DFT results

With PBE0-D3(BJ), we obtain for gaseous TeMe(tBu) a magnitude of the dipole moment of 1.52 D, a HOMO level of -5.62 eV, a calculated energy difference between the LUMO and the HOMO of 5.12 eV, an E_ZPE of 414.5 kJ/mol, a standard molar entropy S°_m(298 K) of 394 J/(mol K) and a harmonic frequency of the strongest IR band of 1180 cm^-1. With r²SCAN+rVV10, we obtain for Sr-doped polar orthorhombic ZrO2 (Pca2₁) with Sr on 3.12% of cation sites and charge-compensating vacancies on 1.56% of O sites (stress-free, one quasi-random Zr31SrO63 cell, uniform polarization reversal with oxygen crossing the cation planes, through Pbcm) a transition-state cell volume normalised by the number of cation sites of 33.37 Å^3 and a calculated band gap E_g (at the transition state) of 3.75 eV. Calculations on a free-standing (101) film of 4 cation layers cut from anatase (I41/amd) TiO2 (2×1 cell, with 2 NH3 taken up on each face per 39 Å² cell) with r²SCAN+rVV10 (remark: not checked against measurements; sensitive to the arrangement of H; the k-mesh can miss a band edge) yield an ionisation energy I (mean of top and bottom faces) of 4.69 eV, an electron affinity averaged over both surfaces of 2.04 eV and a calculated band gap E_g (counting any surface states) of 2.65 eV. With r²SCAN, we obtain for an O atom (bonded to 1 In, 2 Ga and 1 Zn; 3.05 Å from the defect) at interstitial H (charge -1; as H on metal; nearest metals Zn at 1.6 Å, Zn at 2.0 Å, Zn at 2.6 Å, Ga at 3.1 Å and Ga at 3.2 Å) in low-density a-InGaZnO4 model with ρ = 5.53 g·cm⁻³ (remark: not checked against measurements; a learned potential made the glass; usually not the lowest form at this charge; without the cell's charged background, about 0.2 eV higher per unit of positive charge; with the core hole its sign may differ) an initial-state O 1s core-level binding energy shift relative to the O average in the defect-free film of 0.07 eV and an O 1s binding energy shift in the initial-state approximation, relative to the same atom without the defect of -0.11 eV. Calculations on the C(i) defect in monoclinic hafnium(IV) oxide (P21/c, #14) (net spin 0 μB at charge +2 and 1 μB at charge +1) with HSE06 (remark: such barriers missed their lab check, and real ones can be far lower) yield a classical barrier to electron trapping by the defect in charge state +2, from configuration-coordinate curves of 0.21 eV and a Marcus activation energy for electron capture by the defect in charge state +2 of 0.07 eV. With GGA-PBEsol, we obtain for a 2-atom Rh cluster on bare C54-TiSi2(001) (lowest form found, including any reaction with the surface) (remark: the same calculation in r2SCAN+rVV10 missed its lab check; it reacts with the surface, and a lower structure may well be missing; the thin slab distorts; the surface is metastable, as it has a lower form) a formation energy per atom with respect to bulk metal of -0.50 eV and an E_b = (E_slab + n E_atom − E_cluster/slab)/n of 7.17 eV. With scalar-relativistic PBE0, we obtain for the Ne + Ni system (two neutral atoms in free space) (lowest electronic state found, head-on collision, by centre-of-mass energy) (remark: not checked against measurements) a closest-approach distance at 1 eV of 1.801 Å, a closest-approach distance at 3 eV of 1.529 Å, a closest-approach distance at 10 eV of 1.274 Å, a closest-approach distance at 30 eV of 1.059 Å, a closest-approach distance at 100 eV of 0.819 Å and a closest-approach distance at 300 eV of 0.598 Å. Calculations on the In(Zn) defect in wurtzite zinc monoxide (charge +1, no free-carrier scattering, 1e20 defects/cm³, averaged over directions) with HSE06 (partly with r²SCAN force constants) + T-matrix and Boltzmann transport (remark: the same calculation in r2SCAN missed its lab check on dopants that give free carriers) yield a lattice thermal conductivity at room temperature with defect scattering from the mass difference only of 46.1 W m⁻¹ K⁻¹. Calculations on MoCl5 adsorbed on a full inhibitor layer of acetic acid (bound by AcOH + NH2* → C2H3O2* + NH3; 4.3 per nm²), less one molecule per cell, on a-Si3N4 surface bearing 4.3 NH2 groups and 4.3 NH groups per nm² (1.16 nm² cell) with r²SCAN+rVV10 (remark: not checked against measurements; one patch of a glass that a learned potential made; the slab has a lower form) yield a non-dissociative adsorption energy (negative if bound) of -1.32 eV. Calculations on an O atom (bonded to 2 Ga and 1 Zn; 3.32 Å from the defect) (the lower in coupling of 2 such) at an O vacancy holding one H (charge -1; as H on metal; the missing O was bonded to 3 Ga; nearest metals Ga at 1.3 Å, Ga at 2.0 Å, Ga at 2.4 Å, Ga at 3.0 Å and Ga at 3.5 Å) in amorphous Ga-Zn oxide (Ga:Zn = 5:1) with LAK on r²SCAN geometries (remark: such values missed their lab check; a learned potential made the glass; metals trap two of the electrons, and in HSE06 such forms are almost never as stable as charge +1) yield a nuclear quadrupole coupling constant C_Q of ¹⁷O of 4.21 MHz. Calculations on a freestanding (110)-oriented Hf0.5Zr0.5O2 thin film 8 cation layers thick, cut from the ferroelectric orthorhombic Pca2_1 phase (polar axis c, Hf and Zr in alternate planes, with 5 H2O taken up on each face per 37 Å² cell) with one-shot HSE06 on r²SCAN+rVV10 orbitals and geometries (remark: not checked against measurements; some molecules are loosely bound and turn easily; sensitive to the arrangement of H) yield an IE shift vs. bare film (from bulk E_v, avg. of both faces) of -0.41 eV. Calculations on scission of surface-bound Hf(NH2)(HI)I2 into surface-bound Hf(NH2)I2 and HI on the Hf/N termination of HfN(100) with rev-vdW-DF2 (remark: this method missed its lab check; the program warned about an electronic state; freeing the products takes more than this barrier; a reactant or product has no intact minimum) yield an E_TS − E_IS, with the adsorbed reactant as initial state of 0.17 eV.